According to r2SCAN, tetragonal Pt2BaS3 in P4_12_12 has a first moment of the normalized barium partial phonon density of states of 66 1/cm, a first moment of the normalized platinum partial phonon density of states of 126 1/cm and a first moment of the normalized sulfur partial phonon density of states of 294 1/cm.
At the r2SCAN level, BaPtAsO6 in P312 shows a first moment of the normalized barium partial phonon density of states of 91 1/cm, a first moment of the normalized platinum partial phonon density of states of 192 1/cm, a first moment of the normalized arsenic partial phonon density of states of 273 1/cm and a first moment of the normalized oxygen partial phonon density of states of 453 1/cm.
At the r²SCAN+rVV10 level, triclinic C20H20MnN2O8 in P-1 shows a first moment of the normalized nitrogen partial phonon density of states of 707 1/cm, a first moment of the normalized hydrogen partial phonon density of states of 1674 1/cm, a first moment of the normalized manganese partial phonon density of states of 178 1/cm, a first moment of the normalized carbon partial phonon density of states of 870 1/cm and a first moment of the normalized oxygen partial phonon density of states of 482 1/cm.
At the r²SCAN+rVV10 level, triclinic Y2Te5O13 in P-1 shows a first moment of the normalized yttrium partial phonon density of states of 186 1/cm, a first moment of the normalized tellurium partial phonon density of states of 185 1/cm and a first moment of the normalized oxygen partial phonon density of states of 411 1/cm.
According to r²SCAN+rVV10, alpha-SnO has a first moment of the normalized tin partial phonon density of states of 134 1/cm and a first moment of the normalized oxygen partial phonon density of states of 367 1/cm.
At the r2SCAN level, orthorhombic TaGaSr4O8 in Cmmm shows a first moment of the normalized strontium partial phonon density of states of 137 1/cm, a first moment of the normalized gallium partial phonon density of states of 240 1/cm, a first moment of the normalized tantalum partial phonon density of states of 192 1/cm and a first moment of the normalized oxygen partial phonon density of states of 390 1/cm.
At the r²SCAN+rVV10 level, monoclinic K2B2Se7 in C2/c shows a first moment of the normalized potassium partial phonon density of states of 104 1/cm, a first moment of the normalized boron partial phonon density of states of 579 1/cm and a first moment of the normalized selenium partial phonon density of states of 151 1/cm.
According to r2SCAN, Th2N2Se in P-3m1 has a first moment of the normalized thorium partial phonon density of states of 123 1/cm, a first moment of the normalized nitrogen partial phonon density of states of 433 1/cm and a first moment of the normalized selenium partial phonon density of states of 136 1/cm.
At the r²SCAN+rVV10 level, triclinic C12H24Cl2CuMn2N4O8 in P-1 shows a first moment of the normalized nitrogen partial phonon density of states of 665 1/cm, a first moment of the normalized hydrogen partial phonon density of states of 1718 1/cm, a first moment of the normalized copper partial phonon density of states of 189 1/cm, a first moment of the normalized manganese partial phonon density of states of 191 1/cm, a first moment of the normalized carbon partial phonon density of states of 877 1/cm and a first moment of the normalized oxygen partial phonon density of states of 486 1/cm.
At the r²SCAN+rVV10 level, monoclinic AlLaTe3 in C2/m shows a first moment of the normalized lanthanum partial phonon density of states of 95 1/cm, a first moment of the normalized aluminum partial phonon density of states of 270 1/cm and a first moment of the normalized tellurium partial phonon density of states of 98 1/cm.
According to r2SCAN, RhLuO3 perovskite has a first moment of the normalized lutetium partial phonon density of states of 125 1/cm, a first moment of the normalized rhodium partial phonon density of states of 249 1/cm and a first moment of the normalized oxygen partial phonon density of states of 454 1/cm.
According to r²SCAN+rVV10, rhombohedral TcCl3 in R-3m has an average phonon frequency ⟨ω⟩ of 210 1/cm, a first-moment Debye temperature of 403 K, a widest gap in the phonon density of states of 26 1/cm, an energy of zero-point lattice vibrations of 39.0 meV per atom and a specific isochoric heat capacity c_v at T = 298 K of 0.442 J/(g K).
According to r²SCAN+rVV10, triclinic Ge8Se7S in P-1 has a first moment of the normalized germanium partial phonon density of states of 133 1/cm, a first moment of the normalized selenium partial phonon density of states of 137 1/cm and a first moment of the normalized sulfur partial phonon density of states of 223 1/cm.
At the r²SCAN+rVV10 level, CdZn3Se4 in P-4m2 shows a first moment of the normalized cadmium partial phonon density of states of 104 1/cm, a first moment of the normalized zinc partial phonon density of states of 146 1/cm and a first moment of the normalized selenium partial phonon density of states of 160 1/cm.
According to r2SCAN, cubic HgF2 in Fm-3m has a first moment of the normalized mercury partial phonon density of states of 90 1/cm and a first moment of the normalized fluorine partial phonon density of states of 232 1/cm.
According to r²SCAN+U, triclinic FeMg4O5 in P-1 has a first moment of the normalized magnesium partial phonon density of states of 342 1/cm, a first moment of the normalized iron partial phonon density of states of 219 1/cm and a first moment of the normalized oxygen partial phonon density of states of 433 1/cm.
At the r2SCAN level, orthorhombic Al5Co6Fe in Cmmm shows a first moment of the normalized iron partial phonon density of states of 236 1/cm, a first moment of the normalized cobalt partial phonon density of states of 224 1/cm and a first moment of the normalized aluminum partial phonon density of states of 329 1/cm.
According to r²SCAN+rVV10, SrH4P2O6 in P-1 has a first moment of the normalized strontium partial phonon density of states of 139 1/cm, a first moment of the normalized hydrogen partial phonon density of states of 1536 1/cm, a first moment of the normalized phosphorus partial phonon density of states of 575 1/cm and a first moment of the normalized oxygen partial phonon density of states of 476 1/cm.
At the r²SCAN+rVV10 level, 3R-Nb2CS2 shows a first moment of the normalized niobium partial phonon density of states of 188 1/cm, a first moment of the normalized carbon partial phonon density of states of 563 1/cm and a first moment of the normalized sulfur partial phonon density of states of 289 1/cm.
At the r²SCAN+U level, rhombohedral Co3NiBaO8 in R-3m shows a first moment of the normalized barium partial phonon density of states of 84 1/cm, a first moment of the normalized nickel partial phonon density of states of 266 1/cm, a first moment of the normalized cobalt partial phonon density of states of 351 1/cm and a first moment of the normalized oxygen partial phonon density of states of 484 1/cm.
At the r2SCAN level, heazlewoodite (Ni3S2) shows a first moment of the normalized nickel partial phonon density of states of 201 1/cm and a first moment of the normalized sulfur partial phonon density of states of 298 1/cm.
According to r²SCAN+rVV10, WMoTe3Se in P-6m2 has a first moment of the normalized tungsten partial phonon density of states of 150 1/cm, a first moment of the normalized molybdenum partial phonon density of states of 211 1/cm, a first moment of the normalized tellurium partial phonon density of states of 142 1/cm and a first moment of the normalized selenium partial phonon density of states of 186 1/cm.
At the r²SCAN+U level, rhombohedral VSc3O6 in R-3 shows a first moment of the normalized scandium partial phonon density of states of 286 1/cm, a first moment of the normalized vanadium partial phonon density of states of 304 1/cm and a first moment of the normalized oxygen partial phonon density of states of 425 1/cm.
At the r²SCAN+U level, rhombohedral MoTaMg2O6 in R3 shows a first moment of the normalized magnesium partial phonon density of states of 318 1/cm, a first moment of the normalized tantalum partial phonon density of states of 178 1/cm, a first moment of the normalized molybdenum partial phonon density of states of 232 1/cm and a first moment of the normalized oxygen partial phonon density of states of 452 1/cm.